DFT results

We ran r²SCAN+rVV10 on Al(111) in contact with MoO$_2$(100) (remark: this method failed its lab check) and found that its work of separation is 1.76 J m-2 and its effective work of adhesion min(W$_{sep}$, 2γ_metal) is 1.76 J m-2.
When Pnma CaZrO3(100) on P21/c La2Si2O7(011) is calculated with r²SCAN+rVV10, the work of separation is 1.23 J m-2, the smallest cross-interface atomic separation is 2.09 Å and the interfacial dipole energy is 2.18 eV.
When the a-AlInO$_3$/GaN interface is calculated with r²SCAN with hybrid band edges (remark: a learned potential made the glass; this method failed a lab check: barrier for electrons), the conduction band discontinuity (AlInO$_3$ relative to GaN) is -0.414 eV.
When Fm-3m InTe(100) on R-3m SrZrN2(10-14) is calculated with r²SCAN+rVV10 with HSE06 band edges (remark: this method failed a lab check: a barrier's change between two metals on one substrate), the n-type Schottky barrier is 0.69 eV and the p-type Schottky barrier is 0.46 eV.
When the In$_{0.0625}$Al$_{0.9375}$As$_{0.25}$Sb$_{0.75}$/ZnS$_{1-x}$Te$_x$ (x = 0.875) heterojunction grown on ZnS$_{0.125}$Te$_{0.875}$(110) is calculated with HSE06 + SOC (remark: this method failed a lab check: barrier for electrons), the conduction band offset (ZnS$_{0.125}$Te$_{0.875}$ relative to In$_{0.0625}$Al$_{0.9375}$As$_{0.25}$Sb$_{0.75}$) is 0.140 eV.
We ran r²SCAN+rVV10 on Pt(111) in contact with brookite-structured TiO$_2$(001) and found that its interlayer distance at the interface is 1.98 Å.
We ran r²SCAN+rVV10 with HSE06 band edges on rhombohedral BaTiO$_3$(11$\bar{2}$0) on tetragonal InGaAs$_2$(100) [zincblende (110)] and found that its valence band offset (BaTiO$_3$ relative to InGaAs$_2$) is -3.90 eV and its conduction band offset (BaTiO$_3$ relative to InGaAs$_2$) is -0.79 eV.
We ran HSE06 + SOC on the In$_x$Al$_{1-x}$N (x = 0.125)/AlN heterojunction grown on AlN(0001) (remark: this method failed a lab check: barrier for holes) and found that its valence band offset (In$_{0.125}$Al$_{0.875}$N relative to AlN) is 0.306 eV.
When TiN(001) in contact with Y$_2$SiO$_5$(001) is calculated with r²SCAN+rVV10, the interlayer distance at the interface is 2.09 Å.
We ran r²SCAN+rVV10 with HSE06 band edges on Pnnm CaBr2(100) on P21/c Ba3As14(011) and found that its valence band offset (CaBr$_2$ relative to Ba$_3$As$_{14}$) is -2.58 eV and its conduction band offset (CaBr$_2$ relative to Ba$_3$As$_{14}$) is 1.55 eV.
When P-3m1 HfTe2(0001) on R3m GeTe(11-20) is calculated with r²SCAN+rVV10 (remark: this method failed a lab check: work of separation), the work of separation is 0.30 J m-2.
We ran r²SCAN+rVV10 on In(101) in contact with LaGaO$_3$(100) (remark: this method failed a lab check: a work of adhesion's change between two substrates) and found that its work of separation is 0.86 J m-2 and its effective work of adhesion min(W$_{sep}$, 2γ_metal) is 0.86 J m-2.